Computed values

When Nb substituting for Sn in Ca2SnO4 (space group Pbam) (1 in 4) is calculated with DFT-r2SCAN, the substitution energy is -2.61 eV. We ran DFT-r2SCAN on substitutional phosphorus on the tellurium site (P_Te) in Cd4S3Te (space group Cm) (1 of 4 replaced) and found that its lattice parameter a is 15.83 angstrom, its b-axis length is 4.154 angstrom, its length of lattice vector c is 7.446 angstrom, its ⟨dNN⟩ (dopant site, 4-fold coordination) is 2.502 angstrom and its relative variation of the volume per atom is -2.287 %. When the (11-20) surface of V6Mo (space group R-3) (11.1 Å film) is calculated with vdW-DF-cx, the work function is 4.24 eV. We ran DFT-PBEsol on the neutral silicon vacancy (V_Si) in Ti2Mn3Si (space group P6_3/mmc) (supercell of 36 atoms) and found that its average DOS within approximately ±0.4 eV of the Fermi level is 1.065 states/eV per atom.